Simulation summary

- amorphous Si3N4 with 4.3 NH2 and 4.3 NH per nm², reaction [C7H5O2]* + MoO2Cl2 → Cl* + [C7H5O2]MoO2Cl at a full inhibitor layer of benzoic acid (bound by PhCOOH + NH2* → C7H5O2* + NH3; 4.3 per nm²), less one molecule per cell,, 1.16 nm² cell: r2SCAN+rVV10 (remark: not checked against measurements; from a constrained structure, not a true saddle; its edge-sharing tetrahedra may be unusually reactive; one patch of a glass that a learned potential made; the slab has a lower form; the true top may be higher) apparent activation energy relative to the separated reactants 0.80 eV, surface reaction barrier starting from the adsorbed state 1.43 eV
- a-SiO<sub>2</sub> slab with 4.1 surface OH per nm², reaction O-[C3H9Si]* + InMe3 → O-InMe2* + [C3H9Si]Me (InMe3 = trimethylindium) at a full inhibitor layer of (dimethylamino)trimethylsilane (bound by SiMe3(NMe2) + H* → SiC3H9* + C2H7N; 2.8 per nm²), 1.45 nm² supercell: rev-vdW-DF2//r2SCAN+rVV10 (remark: not checked against measurements; one patch of a glass that a learned potential made; the slab has a lower form) apparent activation energy relative to the separated reactants 1.69 eV, surface reaction barrier starting from the adsorbed state 2.12 eV, ΔE<sub>r</sub> for forming the adsorbed products from the non-interacting reactants -0.24 eV, energy of the separated products relative to the separated reactants -0.16 eV
- clean W(110), reaction LaCp3 → C15H14La* + H* (by C-H scission; LaCp3 = tris(cyclopentadienyl)lanthanum), 1.13 nm² supercell: RPBE//r2SCAN+rVV10 (remark: r2SCAN+rVV10 missed its lab check on barriers; crowded by its periodic images) apparent activation energy relative to the separated reactants -0.31 eV
- glassy Ta<sub>3</sub>N<sub>5</sub>, reaction Ta-N + H2O → Ta-OH + H-N of one molecule with one Ta-N bond, breaking one 1.93 Å bond picked so that both TS and product lie low in energy, where the target Ta has 6 bonds to N and the outgoing N has 2 to Ta meeting at 145°: r2SCAN+rVV10 (remark: barely checked against measurements; a learned potential made the glass; other bonds change too; probably about 0.2 eV too low, to judge by coupled cluster on molecules; the search is unsure in glasses with a metal; the attacked bond doesn't fully break) TS energy (relative to the isolated molecule and bare glass) -0.44 eV
- a-HfO<sub>2</sub> slab with 6.7 surface OH per nm², reaction O-H* + HfCp(NMe2)3 → O-Hf(C5H5)(NMe2)2* + HNMe2 (HfCp(NMe2)3 = (cyclopentadienyl)tris(dimethylamido)hafnium) at a full inhibitor layer of CF3COOH (bound by CF3COOH + OH* → C2O2F3* + H2O; 4.2 per nm²), 1.19 nm² supercell: ωB97M-V//r2SCAN+rVV10 (remark: not checked against measurements; an unconfirmed saddle; one patch of a glass that a learned potential made) apparent activation energy relative to the separated reactants 0.92 eV, surface reaction barrier starting from the adsorbed state 1.71 eV, inhibitor-induced shift in transition-state energy (inhibited minus uninhibited surface, each at its best site) 2.73 eV
- clean Mo(110), reaction Zr(NMe2)4 → Zr(NMe2)3* + NMe2* (Zr(NMe2)4 = tetrakis(dimethylamido)zirconium), 1.12 nm² supercell: rev-vdW-DF2//r2SCAN+rVV10 (remark: r2SCAN+rVV10 missed its lab check on barriers; a higher saddle may lie on the way) apparent activation energy relative to the separated reactants -2.95 eV
- amorphous MoO<sub>3</sub>, OH coverage 4.1 nm⁻² (native MoOx model), reaction [C4H9S]* + MoCl5 → Cl* + [C4H9S]MoCl4 at a full inhibitor layer of butanethiol (bound by BuSH + OH* → C4H9S* + H2O; 4.1 per nm²), less one molecule per cell,, 1.46 nm² supercell: r2SCAN+rVV10 (remark: not checked against measurements; one patch of a glass that a learned potential made) apparent activation energy relative to the separated reactants -0.21 eV, surface reaction barrier starting from the adsorbed state 0.66 eV
- glassy Y<sub>2</sub>Si<sub>2</sub>O<sub>7</sub>, reaction Si-O + H2O → Si-OH + H-O of one molecule with one Si-O bond, at one 1.57 Å bond of the attacked SiO4 unit, selected for low transition-state energy, the leaving O bridging 1 Si and 1 Y at an angle of 139°: r2SCAN on r2SCAN+rVV10 geometries (remark: barely checked against measurements; a learned potential made the glass; other bonds change too; probably about 0.2 eV too low, to judge by coupled cluster on molecules; the search is unsure in glasses with a metal; the highest of 2 saddles; the attacked bond doesn't fully break; includes a lasting rearrangement of the glass; a higher saddle may lie on the way) TS energy (relative to the isolated molecule and bare glass) 0.17 eV
- clean Ru(0001), reaction MoCl5 → MoCl4* + Cl* at a full inhibitor layer of trimethoxy(propyl)silane (bound by Si(nPr)(OMe)3 → SiC6H15O3* + ½ H2; 1.9 per nm²), 1.57 nm² supercell: rev-vdW-DF2//r2SCAN+rVV10 (remark: not checked against measurements; an unconfirmed saddle; the inhibitors move aside, over an unknown barrier) apparent activation energy relative to the separated reactants -3.61 eV, inhibitor-induced shift in transition-state energy (inhibited minus uninhibited surface, each at its best site) 1.47 eV
- model Ru native oxide: disordered RuO<sub>2</sub> overlayer on Ru(0001), 3.8 OH per nm², reaction [C4H9S]* + Ru(tmm)(CO)3 → [C4H9S]Ru(tmm)(CO)2* + CO (Ru(tmm)(CO)3 = tricarbonyl(trimethylenemethane)ruthenium) at a full inhibitor layer of butanethiol (bound by BuSH + OH* → C4H9S* + H2O; 3.8 per nm²), 1.57 nm² supercell: r2SCAN+rVV10 (remark: not checked against measurements; one patch of a glass that a learned potential made) apparent activation energy relative to the separated reactants 1.34 eV, surface reaction barrier starting from the adsorbed state 1.98 eV, ΔE<sub>r</sub> for forming the adsorbed products from the non-interacting reactants 1.29 eV, energy of the separated products relative to the separated reactants 1.40 eV
- amorphous porous organosilicate (SiCOH) with a 2:3 molar ratio of methyl groups to silicon (Si<sub>27</sub>C<sub>18</sub>O<sub>45</sub>H<sub>54</sub> structural model), reaction Si-O + HCl → Si-Cl + H-O of one molecule with one Si-O bond, at a typical Si–O–Si linkage of 149°, breaking bond 1.61 Å, target Si bonded to 4 O, leaving O to 2 Si: rev-vdW-DF2 on r2SCAN+rVV10 geometries (remark: barely checked against measurements; the glass is a bond-switching model; probably about 0.2 eV too low, to judge by coupled cluster on molecules) TS energy (relative to the isolated molecule and bare glass) 1.31 eV, E<sub>TS</sub> − E(lowest state of the molecule beside the bond) 1.70 eV
- a-TiO<sub>2</sub> slab with 4.1 surface OH per nm², reaction O-H* + Ru(EtCp)2 → O-Ru(EtCp)* + EtCpH (Ru(EtCp)2 = bis(ethylcyclopentadienyl)ruthenium) at a full inhibitor layer of ethanol (bound by EtOH + OH* → C2H5O* + H2O; 4.1 per nm²), less one molecule per cell,, 1.46 nm² supercell: rev-vdW-DF2//r2SCAN+rVV10 (remark: not checked against measurements; an unconfirmed saddle; one patch of a glass that a learned potential made) apparent activation energy relative to the separated reactants 1.52 eV, surface reaction barrier starting from the adsorbed state 2.20 eV, inhibitor-induced shift in transition-state energy (inhibited minus uninhibited surface, each at its best site) 1.07 eV
- glassy TiSi<sub>2</sub>O<sub>6</sub>, reaction Ti-O + H2O → Ti-OH + H-O of one molecule with one Ti-O bond, lowest located in a site search for this bond type: PBE0-D3(BJ) on r2SCAN+rVV10 geometries (remark: barely checked against measurements; a learned potential made the glass; probably about 0.2 eV too low, to judge by coupled cluster on molecules; the search is unsure in glasses with a metal) TS energy (relative to the isolated molecule and bare glass) -0.48 eV
- pristine TiN(100), reaction [C5H7O2]* + MoCp2H2 → H* + [C5H7O2]MoH(C5H5)2* (MoCp2H2 = bis(cyclopentadienyl)dihydridomolybdenum) at a full inhibitor layer of acetylacetone (enol) (bound by Hacac → C5H7O2* + ½ H2; 3.4 per nm²), 1.78 nm² supercell: rev-vdW-DF2//r2SCAN+rVV10 (remark: not checked against measurements; a structure isn't fully relaxed; from a constrained structure, not a true saddle) apparent activation energy relative to the separated reactants 5.74 eV, surface reaction barrier starting from the adsorbed state 6.23 eV
- clean Cu(111), reaction Ru(tmm)(CO)3 → Ru(tmm)(CO)2* + CO* (Ru(tmm)(CO)3 = tricarbonyl(trimethylenemethane)ruthenium) at a full inhibitor layer of 1,3-dimethylimidazol-2-ylidene (bound by IMe → C5H7N2* + ½ H2; 3.4 per nm²), less one molecule per cell,, 1.48 nm² supercell: r2SCAN+rVV10 (remark: not checked against measurements; the inhibitors move aside, over an unknown barrier) apparent activation energy relative to the separated reactants 0.12 eV, surface reaction barrier starting from the adsorbed state 0.70 eV, inhibitor-induced shift in transition-state energy (inhibited minus uninhibited surface, each at its best site) 0.88 eV, ΔE<sub>r</sub> for forming the adsorbed products from the non-interacting reactants -0.44 eV
- glassy Al<sub>3</sub>O<sub>3</sub>N, reaction Al-N + H2O → Al-OH + H-N of one molecule with one Al-N bond, for cleavage of one typical Al–N bond of length 1.78 Å, Al center bound to 2 O and 2 N, departing N bound to 4 Al, angles at N of 94°, 110° and 116° to the bond: PBE0-D3(BJ) on r2SCAN+rVV10 geometries (remark: barely checked against measurements; a learned potential made the glass; other bonds change too; probably about 0.2 eV too low, to judge by coupled cluster on molecules; the search is unsure in glasses with a metal; the attacked bond doesn't fully break; a higher saddle may lie on the way) TS energy (relative to the isolated molecule and bare glass) 1.49 eV, E<sub>TS</sub> − E(lowest state of the molecule beside the bond) 1.15 eV
- glassy HfSiO<sub>4</sub>, reaction Hf-O + H2 → Hf-H + H-O of one molecule with one Hf-O bond, single reaction site picked for a low TS: breaking bond 2.1 Å, first shell of attacked Hf 5 O, first shell of leaving O 3 Hf, angles to the bond at leaving atom 97° and 108°: rev-vdW-DF2 on r2SCAN+rVV10 geometries (remark: barely checked against measurements; a learned potential made the glass; probably about 0.2 eV too low, to judge by coupled cluster on molecules; the search is unsure in glasses with a metal; the attacked bond doesn't fully break) TS energy (relative to the isolated molecule and bare glass) 1.00 eV, E<sub>TS</sub> − E(lowest state of the molecule beside the bond) 1.00 eV
- a-SiO<sub>2</sub> with OH:Si = 1:6 (Si<sub>36</sub>O<sub>75</sub>H<sub>6</sub> cell), reaction Si-OH + H2O → Si-OH + H2O of one molecule with one Si-OH bond, at one 1.62 Å bond in a linkage with Si–O–H angle 114°, chosen for a low saddle-point energy, nearest neighbours 4 O for the attacked Si and 1 H plus 1 Si for the leaving O: r2SCAN on r2SCAN+rVV10 geometries (remark: barely checked against measurements; the glass is a bond-switching model; probably about 0.2 eV too low, to judge by coupled cluster on molecules; the highest of 2 saddles) TS energy (relative to the isolated molecule and bare glass) 0.82 eV, E<sub>TS</sub> − E(lowest state of the molecule beside the bond) 1.48 eV
- amorphous Al2O3, reaction Al-O + H2S → Al-SH + H-O of one molecule with one Al-O bond, at one 1.82 Å bond picked as typical, with the attacked Al bonded to 5 O, and the leaving O to 3 Al at angles of 118° and 132° to the bond: r2SCAN on r2SCAN+rVV10 geometries (remark: barely checked against measurements; a learned potential made the glass; other bonds change too; probably about 0.2 eV too low, to judge by coupled cluster on molecules; the search is unsure in glasses with a metal; the attacked bond doesn't fully break; includes a lasting rearrangement of the glass) TS energy (relative to the isolated molecule and bare glass) 4.82 eV
- borophosphosilicate glass (Si<sub>28</sub>B<sub>6</sub>P<sub>4</sub>O<sub>75</sub>, B:P:Si = 3:2:14), reaction P=O + HF → P(F)-OH of one molecule with one P=O bond, average of 3 typical bonds: r2SCAN+rVV10 (remark: barely checked against measurements; the glass is a bond-switching model; probably about 0.2 eV too low, to judge by coupled cluster on molecules) TS energy (relative to the isolated molecule and bare glass) 0.29 eV, E<sub>TS</sub> − E(lowest state of the molecule beside the bond) 0.92 eV
- hydrogenated amorphous SiCN with 21 atomic percent hydrogen (simulated as Si<sub>46</sub>N<sub>32</sub>C<sub>26</sub>H<sub>28</sub>), reaction Si-N + H2O → Si-OH + H-N of one molecule with one Si-N bond, single representative site, d(Si–N) = 1.79 Å, attacked Si coordination: 3 N + 1 C, leaving N coordination: 3 Si, ∠Si–N–Si = 116° and 120° to the breaking bond: PBE0-D3(BJ) on r2SCAN+rVV10 geometries (remark: barely checked against measurements; the glass is a bond-switching model; this glass's gap and easiest reactions may be those of defects; probably about 0.2 eV too low, to judge by coupled cluster on molecules; the attacked bond doesn't fully break; a higher saddle may lie on the way) TS energy (relative to the isolated molecule and bare glass) 1.41 eV, E<sub>TS</sub> − E(lowest state of the molecule beside the bond) 1.96 eV
- clean Pt(111), reaction Hf(NMe2)4 → Hf(NMe2)3* + NMe2* (Hf(NMe2)4 = tetrakis(dimethylamido)hafnium) at a full inhibitor layer of aniline (bound by aniline → aniline*; 1.8 per nm²), 1.67 nm² supercell: r2SCAN+rVV10 (remark: not checked against measurements; an unconfirmed saddle; the inhibitors move aside, over an unknown barrier) apparent activation energy relative to the separated reactants 0.21 eV, surface reaction barrier starting from the adsorbed state 1.47 eV, inhibitor-induced shift in transition-state energy (inhibited minus uninhibited surface, each at its best site) 3.59 eV
- glassy Hf<sub>2</sub>Si<sub>2</sub>O<sub>5</sub>N<sub>2</sub>, reaction Si-O + H2O → Si-OH + H-O of one molecule with one Si-O bond, average of 3 typical bonds: rev-vdW-DF2 on r2SCAN+rVV10 geometries (remark: barely checked against measurements; a learned potential made the glass; probably about 0.2 eV too low, to judge by coupled cluster on molecules; the search is unsure in glasses with a metal; at some sites the attacked bond doesn't fully break; a higher saddle may lie on the way; at some sites a higher saddle may lie on the way) TS energy (relative to the isolated molecule and bare glass) 1.71 eV
- AlN(0001), with NH2 on three in four of the top Al atoms and NH3 on the rest, reaction N-H* + Mo(C6H6)2 → N-Mo(C6H6)(C6H6·H)*, 1.00 nm² cell: optB88-vdW//r2SCAN+rVV10 (remark: r2SCAN+rVV10 missed its lab check on barriers; a lower path may exist; a structure isn't fully relaxed; the polar slab has an unscreened field) apparent activation energy relative to the separated reactants 2.65 eV